the (310) ScInP2O8 surface (space group I-4m2, no. 119) (terminated by O over O, InPO (out of InPO2) and O, from the bulk band edges) was studied in DFT-HSE06, where its CBM depth below vacuum equals 3.3 eV. The (010) surface of MgF2 (space group Pbcn) (ending in 2 F over Mg, from the bulk band edges) was studied in DFT-HSE06, where its CBM depth below vacuum equals 0.8 eV. Within DFT-HSE06, the (001) surface of Sr2V2O7 (space group P-1) (ending in O over O and SrO, from the bulk band edges) is found to have a CBM depth below vacuum of 2.9 eV. the (010) NaAu(CN3S2)2·3H2O surface (space group P-1, no. 2) (terminated by H over H and O, from the bulk band edges) was studied in r2SCAN+rVV10, where its CBM depth below vacuum equals 3.4 eV. the (110) Al2SiTe surface (space group I-42d, no. 122) (terminated by Al over SiTe, from the bulk band edges) was studied in r2SCAN+rVV10, where its CBM depth below vacuum equals 3.9 eV. Within DFT-HSE06, the (0001) benitoite-type TiBaSi3O9 surface (terminated by a half-occupied layer of BaTi over 3 O, from the bulk band edges) is found to have a CBM depth below vacuum of -0.3 eV. the (10-2) SbAs3Se6 surface (space group P21/m, no. 11) (terminated by Se over Sb, from the bulk band edges) was studied in r2SCAN+rVV10, where its CBM depth below vacuum equals 4.5 eV. The (101) facet of anglesite (PbSO4) (terminated by Pb over 2 O, from the bulk band edges) was studied in DFT-r2SCAN, where its CBM depth below vacuum equals 2.0 eV. Within DFT-HSE06, the (101) Al2GeSe surface (space group I-42d, no. 122) (terminated by a half-occupied layer of Al over Se, from the bulk band edges) is found to have a CBM depth below vacuum of 3.4 eV. the (001) chalcostibite CuSbS2 surface (terminated by CuS over S, from the bulk band edges) was studied in DFT-HSE06, where its CBM depth below vacuum equals 4.1 eV. Experimentally, CuSbS2 (Pnma) has an electron affinity of 3.43 eV (XPS). the (10-1) ordered Hf0.5Ti0.5O2 surface (space group P2/c, no. 13) (terminated by O over HfTiO2, from the bulk band edges) was studied in DFT-HSE06, where its CBM depth below vacuum equals 2.6 eV. the (010) ABW-type LiZnPO4·H2O surface (terminated by LiO2H over Zn, from the bulk band edges) was studied in DFT-HSE06, where its CBM depth below vacuum equals 2.1 eV. the (010) Ga4GeS7 surface (space group Pc, no. 7) (terminated by GaS over Ge, from the bulk band edges) was studied in DFT-HSE06, where its CBM depth below vacuum equals 3.3 eV. the (100) CuYO3 surface (space group Pbcm, no. 57) (terminated by YO2 over O, from the bulk band edges) was studied in DFT-r2SCAN, where its CBM depth below vacuum equals 4.4 eV. The (100) surface of Mg2CoH5 (space group P4/nmm) (ending in 2 H over Mg2CoH, from the bulk band edges) was studied in DFT-r2SCAN, where its CBM depth below vacuum equals 3.5 eV. Within DFT-r2SCAN, the (101) Cu3PSe4 surface (space group I-42m, no. 121) (terminated by a half-occupied layer of Cu over Se and Cu, from the bulk band edges) is found to have a CBM depth below vacuum of 4.3 eV.